Simulation summary

Ra2P (I4/mmm, No. 139), (110)-oriented surface; r2SCAN+D4; work function φ: 1.9 eV